With scalar-relativistic Hartree-Fock, we obtain for the Tc + Sn system (two neutral atoms in free space) (most stable electronic state found within the spin-unrestricted approach) (remark: unlike r2SCAN's) a twice the total spin projection (2S_z) at 0.4 Å of 3, a twice the total spin projection (2S_z) at 0.45 Å of 3, a twice the total spin projection (2S_z) at 1.4 Å of 3 and a twice the total spin projection (2S_z) at 1.6 Å of 5.
Calculations on the K + Ru system (two neutral atoms in free space) (most stable electronic state found within the spin-unrestricted approach) with scalar-relativistic r2SCAN (remark: spin-contaminated, so the true ground state's may differ) yield a twice the total spin projection (2S_z) at 2 Å of 1.
Calculations on the Al + Ta system (two neutral atoms in free space) (most stable electronic state found within the spin-unrestricted approach) with scalar-relativistic PBE0 (remark: unlike r2SCAN's) yield a twice the total spin projection (2S_z) at 1.8 Å of 0.00 and a twice the total spin projection (2S_z) at 2.4 Å of 4.
With scalar-relativistic r2SCAN, we obtain for the P + Ba system (two neutral atoms in free space) (most stable electronic state found within the spin-unrestricted approach) a twice the total spin projection (2S_z) at 2.4 Å of 1.
Calculations on the Ar + Cs system (two neutral atoms in free space) (most stable electronic state found within the spin-unrestricted approach) with scalar-relativistic r2SCAN yield a twice the total spin projection (2S_z) at 0.25 Å of 1, a twice the total spin projection (2S_z) at 0.35 Å of 1, a twice the total spin projection (2S_z) at 0.4 Å of 1, a twice the total spin projection (2S_z) at 0.45 Å of 1, a twice the total spin projection (2S_z) at 0.5 Å of 1 and a twice the total spin projection (2S_z) at 0.6 Å of 1.
With scalar-relativistic r2SCAN, we obtain for an isolated pair of neutral Ga and Ba atoms (lowest electronic state found, spin-unrestricted) a twice the total spin projection (2S_z) at 2.2 Å of 1, a twice the total spin projection (2S_z) at 2.4 Å of 3 and a twice the total spin projection (2S_z) at 2.6 Å of 3.
Calculations on the S + Nb system (two neutral atoms in free space) (most stable electronic state found within the spin-unrestricted approach) with scalar-relativistic r2SCAN yield a twice the total spin projection (2S_z) at 0.2 Å of 1, a twice the total spin projection (2S_z) at 0.25 Å of 3, a twice the total spin projection (2S_z) at 0.3 Å of 3, a twice the total spin projection (2S_z) at 0.35 Å of 3, a twice the total spin projection (2S_z) at 0.4 Å of 1 and a twice the total spin projection (2S_z) at 0.45 Å of 1.
With scalar-relativistic MP2, we obtain for the Ca + Re system (two neutral atoms in free space) (most stable electronic state found within the spin-unrestricted approach) (remark: unlike r2SCAN's) a twice the total spin projection (2S_z) at 2.4 Å of 5.